When EuPdZn (Pnma) is calculated with DFT-r2SCAN, the max. atomic moment is 6.79 Bohr magnetons, the μ<sub>0M</sub> is 1.32 T, the absolute value of the spin polarization at E<sub>F</sub> is 42 % and the min(E<sub>non</sub>-FM) − E<sub>FM</sub> is 9 meV per magnetic atom.

We ran r2SCAN+U on YFe<sub>2</sub>AsF<sub>4</sub> (C2) and found that its max. atomic moment is 3.18 Bohr magnetons, its μ<sub>0M</sub> is 0.00 T and its min(E<sub>non</sub>-FM) − E<sub>FM</sub> is -93.3 meV per magnetic atom.

We ran r2SCAN+rVV10 on K<sub>4</sub>CrP<sub>2</sub>Br<sub>2</sub> (P2/m) and found that its max. atomic moment is 1.92 Bohr magnetons, its μ<sub>0M</sub> is 0.00 T and its min(E<sub>non</sub>-FM) − E<sub>FM</sub> is -14 meV per magnetic atom.

When LiScCl<sub>3</sub> (Fddd) is calculated with DFT-r2SCAN, the max. atomic moment is 0.61 Bohr magnetons, the μ<sub>0M</sub> is 0.00 T, the absolute value of the spin polarization at E<sub>F</sub> is 0.0 % and the min(E<sub>non</sub>-FM) − E<sub>FM</sub> is -4.3 meV per magnetic atom.

We ran DFT-PBE on CrRuP (P-62m) and found that its max. atomic moment is 2.40 Bohr magnetons, its μ<sub>0M</sub> is 0.25 T, its absolute value of the spin polarization at E<sub>F</sub> is 1 % and its min(E<sub>non</sub>-FM) − E<sub>FM</sub> is -135 meV per magnetic atom.

We ran r2SCAN+U on Ti2TcO6 (P42/mnm) and found that its max. atomic moment is 1.66 Bohr magnetons, its μ<sub>0M</sub> is 0.00 T and its min(E<sub>non</sub>-FM) − E<sub>FM</sub> is -18 meV per magnetic atom.

We ran DFT-PBE on cubic CaMn<sub>7</sub>O<sub>12</sub> and found that its max. atomic moment is 3.13 Bohr magnetons, its μ<sub>0M</sub> is 0.00 T, its absolute value of the spin polarization at E<sub>F</sub> is 0.0 % and its min(E<sub>non</sub>-FM) − E<sub>FM</sub> is -11 meV per magnetic atom.

When HgCrSiF6 (P4/m) is calculated with r2SCAN+U, the max. atomic moment is 2.98 Bohr magnetons, the μ<sub>0M</sub> is 0.00 T and the min(E<sub>non</sub>-FM) − E<sub>FM</sub> is -66 meV per magnetic atom.

We ran r2SCAN+rVV10 on RbMn<sub>2</sub>ScTe<sub>4</sub> (Cmme) and found that its max. atomic moment is 4.28 Bohr magnetons, its μ<sub>0M</sub> is 0.00 T and its min(E<sub>non</sub>-FM) − E<sub>FM</sub> is -67 meV per magnetic atom.

When Rb3Mo2Br9 (R3m) is calculated with r2SCAN+rVV10, the max. atomic moment is 2.11 Bohr magnetons and the μ<sub>0M</sub> is 0.16 T.

When cubic FeHfF<sub>6</sub> is calculated with DFT-PBEsol (remark: the magnetic order is undecided), the max. atomic moment is 3.41 Bohr magnetons, the μ<sub>0M</sub> is 0.35 T, the absolute value of the spin polarization at E<sub>F</sub> is 100 % and the min(E<sub>non</sub>-FM) − E<sub>FM</sub> is -7 meV per magnetic atom.

We ran DFT-r2SCAN on TiCuGa (P63/mmc) and found that its max. atomic moment is 0.54 Bohr magnetons, its μ<sub>0M</sub> is 0.00 T, its absolute value of the spin polarization at E<sub>F</sub> is 0.0 % and its min(E<sub>non</sub>-FM) − E<sub>FM</sub> is -6 meV per magnetic atom.

When vacancy-ordered double perovskite Rb<sub>2</sub>MoBr<sub>6</sub> is calculated with r2SCAN+U+rVV10 (remark: the magnetic order is undecided), the max. atomic moment is 1.61 Bohr magnetons, the μ<sub>0M</sub> is 0.08 T and the min(E<sub>non</sub>-FM) − E<sub>FM</sub> is 0.0 meV per magnetic atom.

We ran r2SCAN+U on Ba<sub>4</sub>MnNbO<sub>8</sub> (Cmmm) and found that its max. atomic moment is 3.39 Bohr magnetons, its μ<sub>0M</sub> is 0.00 T and its min(E<sub>non</sub>-FM) − E<sub>FM</sub> is -3 meV per magnetic atom.

When MnHfTaO<sub>6</sub> (Fdd2) is calculated with DFT-PBE, the max. atomic moment is 3.21 Bohr magnetons, the μ<sub>0M</sub> is 0.00 T and the min(E<sub>non</sub>-FM) − E<sub>FM</sub> is -5 meV per magnetic atom.

When LiMnP (Pnma) is calculated with r2SCAN+rVV10, the max. atomic moment is 3.95 Bohr magnetons, the μ<sub>0M</sub> is 0.00 T and the min(E<sub>non</sub>-FM) − E<sub>FM</sub> is -353 meV per magnetic atom.

When Gd4GeO4 (I4/m) is calculated with DFT-r2SCAN, the max. atomic moment is 6.84 Bohr magnetons, the μ<sub>0M</sub> is 0.00 T and the min(E<sub>non</sub>-FM) − E<sub>FM</sub> is -6 meV per magnetic atom.

When Ca<sub>2</sub>VReO<sub>6</sub> (P2<sub>1</sub>/c) is calculated with r2SCAN+U, the max. atomic moment is 1.40 Bohr magnetons, the μ<sub>0M</sub> is 0.00 T and the min(E<sub>non</sub>-FM) − E<sub>FM</sub> is -64 meV per magnetic atom.

When MnF<sub>4</sub> (I4<sub>1</sub>md) is calculated with r2SCANh, the max. atomic moment is 2.36 Bohr magnetons, the μ<sub>0M</sub> is 0.62 T and the min(E<sub>non</sub>-FM) − E<sub>FM</sub> is 1 meV per magnetic atom.

We ran DFT-r2SCAN on VCoH (Pmma) and found that its max. atomic moment is 1.15 Bohr magnetons, its μ<sub>0M</sub> is 0.00 T, its absolute value of the spin polarization at E<sub>F</sub> is 0.0 % and its min(E<sub>non</sub>-FM) − E<sub>FM</sub> is -13 meV per magnetic atom.

When KMn<sub>4</sub>O<sub>8</sub> (C2/m) is calculated with DFT-HSE06, the max. atomic moment is 3.29 Bohr magnetons, the μ<sub>0M</sub> is 0.31 T and the min(E<sub>non</sub>-FM) − E<sub>FM</sub> is -11 meV per magnetic atom.

We ran DFT-PBE on Li<sub>2</sub>MoF<sub>6</sub> (P4<sub>2</sub>/mnm) and found that its max. atomic moment is 1.08 Bohr magnetons, its μ<sub>0M</sub> is 0.22 T, its absolute value of the spin polarization at E<sub>F</sub> is 100 % and its min(E<sub>non</sub>-FM) − E<sub>FM</sub> is 0.0 meV per magnetic atom.

When VCl<sub>2</sub> (P-31c) is calculated with r2SCAN+U+rVV10, the max. atomic moment is 2.46 Bohr magnetons, the μ<sub>0M</sub> is 0.00 T and the min(E<sub>non</sub>-FM) − E<sub>FM</sub> is -77 meV per magnetic atom.

When Li<sub>3</sub>Co<sub>2</sub>Fe<sub>2</sub>O<sub>8</sub> (C2/m) is calculated with r2SCAN+U, the max. atomic moment is 3.99 Bohr magnetons and the μ<sub>0M</sub> is 0.62 T.